First-principles data

According to LDA on r²SCAN+rVV10 geometries, (001)-oriented polar orthorhombic Hf₀.₅Zr₀.₅O₂ (space group Pca2_1) between short-circuited titanium-terminated TiN(111) electrodes (8 cation planes thick, ordered alloy, rock-salt TiN strained to fit the film, abrupt single-domain model, polarization counted from cubic fluorite, with 1/2 O added and 1/2 H added for each outermost cation at its top interface, polarized toward the top interface) (remark: the same calculation in HSE06 missed its lab check) has an electron barrier (interface that the polarization points away from) of 0.76 eV, an electron barrier (interface that the polarization points toward) of 0.90 eV, a hole barrier (interface that the polarization points away from) of 3.25 eV and a hole barrier (interface that the polarization points toward) of 3.11 eV.
According to r²SCAN+rVV10, rock-salt MgO co-substituted on the Mg site by 2 Ga and 2 Li in 16 formula units (lowest-energy config. found, stress = 0, SG P4/mmm, pseudocubic a ≤ b ≤ c) (remark: this method missed its lab check) has a soft-mode frequency along a of 185 cm-1, a soft-mode frequency along b of 285 cm-1, a soft-mode frequency along c of 285 cm-1, a soft-mode share of the ionic permittivity along a of 0.24, a soft-mode share of the ionic permittivity along b of 0.15 and a soft-mode share of the ionic permittivity along c of 0.15.
According to r²SCAN+rVV10, the reaction N-TiI3* + NH3 → N-TiI2(NH2)* + HI (co-reactant's ligand exchange; following N-H* + TiI4 → N-TiI3* + HI; the grafted Ti is bonded to one N and two NH of the surface) on TiN(111) terminated by a full NH layer at the next N lattice sites (surface cell area 0.93 nm²) (remark: not checked against measurements; the reference surface isn't in its lowest form) has an adsorption energy before reaction (negative if bound) of -0.76 eV, a reaction energy (from the separated reactants to the separated products) of 1.26 eV, a reaction energy (from the separated reactants to the separated products, at the best site found) of 0.88 eV, a reaction energy (from the separated reactants to the adsorbed products, before desorption) of 0.96 eV and a desorption energy of the gaseous product of 0.30 eV.
According to transition-state theory with Eckart tunneling on ωB97M-V//ωB97X-D3(BJ), the ligand-exchange pathway from SiH₂I₂ + BCl₃ to SiHClI₂ + BHCl₂ in the gas phase (remark: not checked against measurements) has a log10 of the reaction probability per collision (100 °C, high-pressure limit) of -18.7, a log10 of the reaction probability per collision (200 °C, high-pressure limit) of -16.0, a log10 of the reaction probability per collision (300 °C, high-pressure limit) of -14.2 and a log10 of the reaction probability per collision (400 °C, high-pressure limit) of -12.9.